First-principles data

wurtzite GaN (P63mc), Mn on Ga's site next to Sn on Ga's site, charge 0, spin 5/2, about C1 symmetry, nucleus: Ga with 4 N at 1.90 to 1.98 Å, 3.23 Å from the atom with the most spin, the higher in isotropic coupling's size of 2 such | r2SCAN on HSE06 geometries (remark: the isotropic part lacks core polarization; in a test radical the isotropic part was over 25% off the all-electron value) | gallium-69 contact hyperfine constant: 12.3 MHz | dipolar hyperfine coupling T(⁶⁹Ga) (A∥ = A_iso + 2T): 0.60 MHz
beta-gallium oxide (C2/m), chlorine–zinc defect pair (Cl_O–Zn_Ga), charge +1, spin 1/2, on the Ga site with 4 O at a mean 1.84 Å and the O site with 3 Ga at a mean 1.91 Å, about C1 symmetry, nucleus: Ga with 6 O at 1.92 to 2.08 Å, 2.01 Å from the atom with the most spin | r2SCAN on HSE06 geometries (remark: the isotropic part lacks core polarization; in a test radical the isotropic part was over 25% off the all-electron value) | gallium-69 contact hyperfine constant: -50.8 MHz | dipolar hyperfine coupling T(⁶⁹Ga) (A∥ = A_iso + 2T): 0.00 MHz